At the HISS level, a neutral Te vacancy (site 5 of 5) in a sheet of Sb4STe5 (20-atom cell) (remark: doubtful) shows an ionization potential of 4.9 eV.
At the MEAM (force field) level, the (110) surface of Co<sub>5</sub>Pt<sub>4</sub> (I4/mmm) (11.1 Å slab) shows a surface energy of 2.4 J/m².
According to hybrid DFT (HSE06), a thin film exposing the (100) face of Ca<sub>2</sub>GeNi<sub>2</sub> (roughly 9 angstroms thick, using the ordered phase's crystallographic axes, outermost calcium atoms replaced by strontium) has a calculated band gap of 0.0 eV.
At the EAM (force field) level, NiPdAl2Pb2 (P-4m2) shows a volume of 23 Å³ per atom.
At the hybrid DFT (HSE06) level, Ga<sub>6</sub>LaNi<sub>2</sub>Pt<sub>2</sub> (Amm2) shows an energy of formation of -0.7 eV per atom.
At the MACE-MPA-0+D3(BJ) (machine-learned potential) level, a neutral O vacancy in KLaO2 (P63/mmc) (32-atom cell, from the pure elements) shows a defect formation energy of 6.5 eV.
According to r2SCAN+rVV10, the (001) surface of Pd2Te (I4/mmm) (4.1 Å film) has a surface energy of 1.5 J/m².
According to hybrid DFT (HSE06), GeMo<sub>2</sub>Nb<sub>4</sub>Si<sub>3</sub> (Amm2) has a volume of 15 Å³ per atom.